Simulation summary

Q: What does r2SCAN+rVV10 give for the 2D heterostructure PtTeSe/MoxW1−xS2 (x = 0.5)?
A: The binding energy per unit area is 16.1 meV Å⁻², the d_int is 3.37 Å and the interface dipole is 0.0549 eV.